DFT results

MgTi3O6 in R-3, #148 by DFT (r2SCAN) (remark: doubtful: the gap is so narrow that the bands may be inverted) → electron effective mass m* 1.50 m₀
ZnVO3 in Cmcm by DFT (r2SCAN) (remark: doubtful) → electron effective mass m* 1.88 m₀
HfPt2S6 in R-3, #148, atomically thin sheet, 2-layer-thick film by r2SCAN+D3(BJ)-ATM → electron effective mass m* 0.88 m₀
RbSc2F7 in Cmmm, #65 by DFT (r2SCAN) → electron effective mass m* 2.51 m₀
Sr3Bi2 (tristrontium dibismuthide) in R-3c, #167 by DFT-PBEsol → electron effective mass m* 0.10 m₀
LaScV2O8 in I-4m2, #119 by TASK → electron effective mass m* 1.29 m₀
Al6PAs5 in C2, #5 by TASK → electron effective mass m* 0.30 m₀
ordered CuCNSe0.75S0.25 in Cm, #8 by DFT-PBEsol (remark: doubtful) → electron effective mass m* 0.48 m₀
Li2TeCl6 in P-31m, #162 by vdW-DF-cx → electron effective mass m* 1.13 m₀
BiSb3Te6 in Pm, #6, atomically thin sheet, 1-layer by DFT (LDA) → electron effective mass m* 0.09 m₀
NaCN4H3O in Pmma, sheet, 1 layer by HSE06+D3 → electron effective mass m* 1.10 m₀
ordered In0.375Ga0.625Se0.5S0.5 in Pm, #6 by HSE06+D3(BJ) → electron effective mass m* 0.21 m₀
Pb4SnSSe4 in R3m, #160 by DFT (r2SCAN) (remark: doubtful) → electron effective mass m* 0.14 m₀
Cs2SrPb2Se4 in C2/m, #12 by DFT (r2SCAN) → electron effective mass m* 0.39 m₀
CaBiSbO6 in P312, #149 by DFT-PBEsol → electron effective mass m* 0.40 m₀
Zn2WO4 in C2/c, #15 by DFT (r2SCAN) → electron effective mass m* 0.74 m₀
Li3CuCl4 in R3m, #160 by DFT (r2SCAN) → electron effective mass m* 0.47 m₀
ordered Sr0.5Ca0.5B2C2 in I422, #97 by DFT (LDA) → electron effective mass m* 0.82 m₀
In6TeS2Se3 in Cm, #8, atomically thin sheet, 2-layer-thick film by r2SCAN+D3(BJ) → electron effective mass m* 0.19 m₀
rutile (titanium dioxide) by revTPSS (remark: doubtful) → electron effective mass m* 0.84 m₀ [expt.: TiO2 (anatase, I41/amd): electron mass = 1 m_e (smallest effective mass, slightly oxygen-deficient)]
ordered Hf0.5Zr1.5Pt2GaBi in C2, #5 by DFT (r2SCAN) → electron effective mass m* 0.79 m₀
Ca2SnSe4 in Pbam by DFT (r2SCAN) → electron effective mass m* 0.30 m₀
Ba2CaMgCd2P2As2 in Cm, #8 by MS0 (remark: doubtful) → electron effective mass m* 0.36 m₀
SrAuP in P213 by rev-vdW-DF2 → electron effective mass m* 0.32 m₀